OH⁻-induced splitting of the B–O bond in the borosilicate glass model B(OH)₂-OSi(OH)₃ under aqueous conditions, 6 further explicit waters, etchant at 1 mol/L, associative path; r2SCAN-D4/SMD//B3LYP-D4 (remark: this method missed its lab check); activation free energy at 25 °C (largest rise from the reactants or any earlier minimum): 37.9 kJ/mol; log10 of the Eyring rate constant per bond (s⁻¹) at 25 °C and 1 M etchant: 6.2
oxidation of the Si–H bond in the silicon cluster model SiH(SiH₃)₂–H by aqueous H₂O₂, 2 further explicit waters, etchant at 1 mol/L, an alternative to the lowest path found, one-step oxidation; ωB97M-V/SMD//B3LYP-D4 (remark: this method missed its lab check; a closed shell was kept, though an open one is lower; probably too high, as this functional overestimates saddles with a long O-O bond); activation free energy at 25 °C (largest rise from the reactants or any earlier minimum): 182.6 kJ/mol
the aqueous cleavage of the Si-Si bond of SiH(SiH3)2-SiH3 (a cluster model of silicon) by HF2⁻, 2 further explicit waters, etchant at 1 mol/L, an alternative to the lowest path found, associative path; DLPNO-CCSD(T)/CBS//B3LYP-D4 plus ωB97M-V/SMD solvation (remark: this method missed its lab check); activation free energy at 25 °C (largest rise from the reactants or any earlier minimum): 119.5 kJ/mol
aqueous-phase scission of the molybdenum–oxygen bond in MoO₂(OH)-OMoO₂OH (a molecular model for MoO₃) by HF, 2 further explicit waters, etchant at 1 mol/L, a path on which the metal first binds the new group; ωB97M-V/SMD//B3LYP-D4 (remark: this method missed its lab check; the metal has fewer neighbors than in many solids, so may react far more easily than its film; the metal may hold too few waters; ωB97M-V's barriers on metals are below measured ones; forms with a further bridge, which can be much lower, were left out); activation free energy at 25 °C (largest rise from the reactants or any earlier minimum): 45.6 kJ/mol; log10 of the Eyring rate constant per bond (s⁻¹) at 25 °C and 1 M etchant: 4.8
aqueous-phase scission of the aluminum–phosphorus bond in Al(OH)₂(H₂O)-PH₂ (a molecular model for AlP) by H₃PO₄, 3 further explicit waters, etchant at 1 mol/L, an alternative to the lowest path found, direct path with no adduct; LC-ωPBE-D3(BJ)/SMD//B3LYP-D4 (remark: this method missed its lab check; the vibrations don't confirm a saddle; the metal has fewer neighbors than in many solids, so may react far more easily than its film; the metal may hold too few waters; ωB97M-V's barriers on metals are below measured ones); activation free energy at 25 °C (largest rise from the reactants or any earlier minimum): 27.3 kJ/mol
aqueous oxidation of the Si-H bond of SiH(CH3)2-H (a cluster model of hydrogen-rich SiC or SiCO) by H2O2, 3 further explicit waters, etchant at 1 mol/L, one-step oxidation; ωB97M-V/SMD//B3LYP-D4 (remark: this method missed its lab check); activation free energy at 25 °C (largest rise from the reactants or any earlier minimum): 147.8 kJ/mol; log10 of the Eyring rate constant per bond (s⁻¹) at 25 °C and 1 M etchant: -13.1; log_10 of the second-order transition-state theory rate constant per bond in M⁻¹ s⁻¹ (25 °C, dilute limit): -13.1
aqueous SiF₃-OSi(OH)₃ + OH⁻ reaction (Si–O cleavage, SiO₂ cluster model), 1 further explicit water, etchant at 1 mol/L, associative path; LC-ωPBE-D3(BJ)/SMD//B3LYP-D4 (remark: this method missed its lab check; with so few waters the barrier may be far off); activation free energy at 25 °C (largest rise from the reactants or any earlier minimum): 86.8 kJ/mol; log10 of the Eyring rate constant per bond (s⁻¹) at 25 °C and 1 M etchant: -2.4
aqueous cleavage of the Al-O bond of Al(OH)2(H2O)-OSi(OH)3 (a cluster model of a silicate of Al) by acetic acid, 3 further explicit waters, etchant at 1 mol/L, an alternative to the lowest path found, a path on which the metal first binds the new group; PBE0-D3(BJ)/SMD//B3LYP-D4 (remark: this method missed its lab check; the metal has fewer neighbors than in many solids, so may react far more easily than its film; the metal may hold too few waters; ωB97M-V's barriers on metals are below measured ones; forms with a further bridge, which can be much lower, were left out); activation free energy at 25 °C (largest rise from the reactants or any earlier minimum): 50.6 kJ/mol
water-induced Si–O bond scission in aqueous SiH(GeH₃)₂-OH (a molecular model of SiGe), 3 further explicit waters, in pure water, associative path; ωB97M-V/C-PCM//B3LYP-D4 (remark: this method missed its lab check); activation free energy at 25 °C (largest rise from the reactants or any earlier minimum): 97.3 kJ/mol; log10 of the pseudo-first-order Eyring rate constant per bond in s⁻¹ at 25 °C in pure water: -4.2
aqueous cleavage of the Si-H bond of SiH2(CH3)-H (a cluster model of hydrogen-rich SiC or SiCO) by water, 3 further explicit waters, in pure water, direct path with no adduct; LC-ωPBE-D3(BJ)/SMD//B3LYP-D4 (remark: this method missed its lab check); activation free energy at 25 °C (largest rise from the reactants or any earlier minimum): 135.6 kJ/mol; log10 of the pseudo-first-order Eyring rate constant per bond in s⁻¹ at 25 °C in pure water: -11.0
the aqueous cleavage of the Ti-O bond of Ti(OH)3-OTi(OH)3 (a cluster model of TiO2) by HF2⁻, 2 further explicit waters, etchant at 1 mol/L, a path on which the metal first binds the new group; r2SCAN-D4/SMD//B3LYP-D4 (remark: this method missed its lab check; the metal has fewer neighbors than in many solids, so may react far more easily than its film; the metal may hold too few waters; ωB97M-V's barriers on metals are below measured ones; forms with a further bridge, which can be much lower, were left out); activation free energy at 25 °C (largest rise from the reactants or any earlier minimum): 40.2 kJ/mol; log10 of the Eyring rate constant per bond (s⁻¹) at 25 °C and 1 M etchant: 5.7
the aqueous cleavage of the Si-N bond of Si(NHSiH3)F2-NHSiH3 (a cluster model of silicon nitride) by H2PO4⁻, 3 further explicit waters, etchant at 1 mol/L, an alternative to the lowest path found, associative path; ωB97M-V/C-PCM//B3LYP-D4 (remark: this method missed its lab check; ωB97M-V's Si-N barriers are far below those from measured etch rates); activation free energy at 25 °C (largest rise from the reactants or any earlier minimum): 43.0 kJ/mol
H₃O⁺-driven hydrolytic Si–C bond breaking in aqueous solution for SiF₃–CH₂F, a cluster model of an unexposed or plasma-treated low-k film, 3 further explicit waters, etchant at 1 mol/L, associative path; DLPNO-CCSD(T)/CBS//B3LYP-D4 plus ωB97M-V/SMD solvation (remark: this method missed its lab check; probably too high, as the hydronium must stay beside the bond); activation free energy at 25 °C (largest rise from the reactants or any earlier minimum): 184.7 kJ/mol; log10 of the Eyring rate constant per bond (s⁻¹) at 25 °C and 1 M etchant: -19.6
SiF₃-N(SiH₃)₂ + H₂O₂ (O-O intact) in aqueous solution, Si-N bond cleavage (silicon nitride cluster model), 3 further explicit waters, etchant at 1 mol/L, associative path; PBE0-D3(BJ)/SMD//B3LYP-D4 (remark: this method missed its lab check; ωB97M-V's Si-N barriers are far below those from measured etch rates); activation free energy at 25 °C (largest rise from the reactants or any earlier minimum): 54.9 kJ/mol; log10 of the Eyring rate constant per bond (s⁻¹) at 25 °C and 1 M etchant: 3.2
Zn-O bond cleavage of the Zn(OH)(H₂O)₂-OIn(OH)₂(H₂O) cluster for an oxide of In, Ga, Zn or Sn such as IGZO or ITO, by oxalic acid in aqueous solution, 3 further explicit waters, etchant at 1 mol/L, a path on which the metal first binds the new group; PBE0-D3(BJ)/SMD//B3LYP-D4 (remark: this method missed its lab check; the metal has fewer neighbors than in many solids, so may react far more easily than its film; the metal may hold too few waters; ωB97M-V's barriers on metals are below measured ones; forms with a further bridge, which can be much lower, were left out); activation free energy at 25 °C (largest rise from the reactants or any earlier minimum): 33.4 kJ/mol; log10 of the Eyring rate constant per bond (s⁻¹) at 25 °C and 1 M etchant: 6.9
aqueous cleavage of the Si-Sb bond of SiF3-SbH2 (a cluster model of antimony-doped silicon) by F⁻, 3 further explicit waters, etchant at 1 mol/L, an alternative to the lowest path found, associative path; ωB97M-V/C-PCM//B3LYP-D4 (remark: this method missed its lab check; rough, as a constrained structure stands in for a saddle); activation free energy at 25 °C (largest rise from the reactants or any earlier minimum): 43.0 kJ/mol
aqueous oxidation of the Si-H bond of an edge SiH-H group on an H-capped ten-atom silicon cage modelling the Si(100) face, by H₂O₂ with HF, 3 further explicit waters, etchant at 1 mol/L, its parts already together, one-step oxidation; ωB97M-V/SMD//B3LYP-D4 (remark: this method missed its lab check); activation free energy at 25 °C (largest rise from the reactants or any earlier minimum): 138.1 kJ/mol; log10 of the Eyring rate constant per bond (s⁻¹) at 25 °C and 1 M preassociated etchant: -11.4
aqueous Si–N bond cleavage in SiF₃-NHSi(OH)₃ (Si3N4 cluster model) by H2O with the assistance of H₃PO₄, 3 further explicit waters, etchant at 1 mol/L, an alternative to the lowest path found, associative path; r2SCAN-D4/SMD//B3LYP-D4 (remark: this method missed its lab check; ωB97M-V's Si-N barriers are far below those from measured etch rates); activation free energy at 25 °C (largest rise from the reactants or any earlier minimum): 54.5 kJ/mol
breaking of the Ge-O bond in a cluster model of GeO₂, Ge(OH)₃-OGe(OH)₃, on reaction with F⁻ in the aqueous phase, 4 further explicit waters, etchant at 1 mol/L, an alternative to the lowest path found, associative path; ωB97M-V/SMD//B3LYP-D4 (remark: this method missed its lab check); activation free energy at 25 °C (largest rise from the reactants or any earlier minimum): 65.5 kJ/mol
H₂O₂-induced oxidation in water of the Ge–Si linkage in a Ge(OH)F₂–SiH₃ cluster representing SiGe, 3 further explicit waters, etchant at 1 mol/L, multistep oxidation; ωB97M-V/SMD//B3LYP-D4 (remark: this method missed its lab check; probably too high, as this functional overestimates saddles with a long O-O bond; ωB97M-V's barriers for Ge and SiGe are far above those from measured etch rates); activation free energy at 25 °C (largest rise from the reactants or any earlier minimum): 96.6 kJ/mol; log10 of the Eyring rate constant per bond (s⁻¹) at 25 °C and 1 M etchant: -4.1; log_10 of the second-order transition-state theory rate constant per bond in M⁻¹ s⁻¹ (25 °C, dilute limit): 5.1
reaction in which HO₂⁻ in water oxidizes the silicon–silicon bond of the Si model cluster SiH(SiH₃)₂-SiH₃, no further explicit waters, etchant at 1 mol/L, an alternative to the lowest path found, multistep oxidation; PBE0-D3(BJ)/SMD//B3LYP-D4 (remark: this method missed its lab check; rough, as a constrained structure stands in for a saddle; with so few waters the barrier may be far off); activation free energy at 25 °C (largest rise from the reactants or any earlier minimum): 32.9 kJ/mol
aqueous SiF₃-NHBH₂ + OH⁻ reaction (Si–N cleavage, SiBN cluster model), 3 further explicit waters, etchant at 1 mol/L, associative path; PBE0-D3(BJ)/SMD//B3LYP-D4 (remark: this method missed its lab check; ωB97M-V's Si-N barriers are far below those from measured etch rates); activation free energy at 25 °C (largest rise from the reactants or any earlier minimum): 88.9 kJ/mol; log10 of the Eyring rate constant per bond (s⁻¹) at 25 °C and 1 M etchant: -2.8
the aqueous cleavage of the Si-Si bond of SiH(SiH3)2-SiH3 (a cluster model of silicon) by F⁻, 4 further explicit waters, etchant at 1 mol/L, an alternative to the lowest path found, associative path; ωB97M-V/C-PCM//B3LYP-D4 (remark: this method missed its lab check); activation free energy at 25 °C (largest rise from the reactants or any earlier minimum): 105.1 kJ/mol
breaking of the Mo-O bond in a cluster model of MoO₃, MoO₂(OH)-OMoO₂OH, on reaction with F⁻ in the aqueous phase, no further explicit waters, etchant at 1 mol/L, a path on which the metal first binds the new group; LC-ωPBE-D3(BJ)/SMD//B3LYP-D4 (remark: this method missed its lab check; the vibrations don't confirm a saddle; the metal has fewer neighbors than in many solids, so may react far more easily than its film; the metal may hold too few waters; with so few waters the barrier may be far off; ωB97M-V's barriers on metals are below measured ones; forms with a further bridge, which can be much lower, were left out); activation free energy at 25 °C (largest rise from the reactants or any earlier minimum): 21.3 kJ/mol; log10 of the Eyring rate constant per bond (s⁻¹) at 25 °C and 1 M etchant: 9.1
HCl-assisted H₂O₂ oxidation of the Si–H bond in Si(SiH₃)F₂-H in water (Si cluster model), 3 further explicit waters, etchant at 1 mol/L, its parts already together, multistep oxidation; PBE0-D3(BJ)/SMD//B3LYP-D4 (remark: this method missed its lab check); activation free energy at 25 °C (largest rise from the reactants or any earlier minimum): 89.1 kJ/mol; log10 of the Eyring rate constant per bond (s⁻¹) at 25 °C and 1 M preassociated etchant: -2.8
the aqueous cleavage of the Si-N bond of Si(SiH3)3-NHSiH3 (a cluster model of silicon-rich nitride) by OH⁻, 3 further explicit waters, etchant at 1 mol/L, associative path; r2SCAN-D4/SMD//B3LYP-D4 (remark: this method missed its lab check; ωB97M-V's Si-N barriers are far below those from measured etch rates); activation free energy at 25 °C (largest rise from the reactants or any earlier minimum): 57.0 kJ/mol; log10 of the Eyring rate constant per bond (s⁻¹) at 25 °C and 1 M etchant: 2.8
HF₂⁻ attack on the Si–H bond of SiH-H at an edge site of a 10-atom Si cage cluster terminated with H as on Si(100), in aqueous solution, 3 further explicit waters, etchant at 1 mol/L, associative path; r2SCAN-D4/SMD//B3LYP-D4 (remark: this method missed its lab check); activation free energy at 25 °C (largest rise from the reactants or any earlier minimum): 77.7 kJ/mol; log10 of the Eyring rate constant per bond (s⁻¹) at 25 °C and 1 M etchant: -0.8
Si–Sb bond breaking in the Sb-doped Si model cluster SiF₃–SbH₂ by HF₂⁻ in water, 3 further explicit waters, etchant at 1 mol/L, associative path; PBE0-D3(BJ)/SMD//B3LYP-D4 (remark: this method missed its lab check); activation free energy at 25 °C (largest rise from the reactants or any earlier minimum): 34.3 kJ/mol; log10 of the Eyring rate constant per bond (s⁻¹) at 25 °C and 1 M etchant: 6.8
aqueous Si(OH)F₂-OSiH₃ + OH⁻ reaction (Si–O cleavage, SiO₂ cluster model), no further explicit waters, etchant at 1 mol/L, associative path; ωB97M-V/SMD//B3LYP-D4 (remark: this method missed its lab check; with so few waters the barrier may be far off); activation free energy at 25 °C (largest rise from the reactants or any earlier minimum): 70.3 kJ/mol; log10 of the Eyring rate constant per bond (s⁻¹) at 25 °C and 1 M etchant: 0.5
water-induced In–P bond scission in aqueous In(OH)₂(H₂O)-PH₂ (a molecular model of InP), 6 further explicit waters, in pure water, hydrolysis; r2SCAN-D4/SMD//B3LYP-D4 (remark: this method missed its lab check; the metal has fewer neighbors than in many solids, so may react far more easily than its film; the metal may hold too few waters; ωB97M-V's barriers on metals are below measured ones); activation free energy at 25 °C (largest rise from the reactants or any earlier minimum): 84.1 kJ/mol; log10 of the pseudo-first-order Eyring rate constant per bond in s⁻¹ at 25 °C in pure water: -1.9
aqueous-phase scission of the Si-O linkage by H₃PO₄ with H₃O⁺ in the Si(OSiH₃)₂(CH₃)-OSiH₃ cluster representing a low-κ organosilicate dielectric, 3 further explicit waters, etchant at 1 mol/L, its parts already together, direct path with no adduct; r2SCAN-D4/SMD//B3LYP-D4 (remark: this method missed its lab check); activation free energy at 25 °C (largest rise from the reactants or any earlier minimum): 81.1 kJ/mol; log10 of the Eyring rate constant per bond (s⁻¹) at 25 °C and 1 M preassociated etchant: -1.4
Si(OH)₃-OSi(CH₃)₃ cluster (model of a silylated oxide or low-k film) undergoing Si-O bond scission by water with H₃PO₄ assistance in aqueous solution, 3 further explicit waters, etchant at 1 mol/L, associative path; r2SCAN-D4/SMD//B3LYP-D4 (remark: this method missed its lab check); activation free energy at 25 °C (largest rise from the reactants or any earlier minimum): 76.3 kJ/mol; log10 of the Eyring rate constant per bond (s⁻¹) at 25 °C and 1 M etchant: -0.6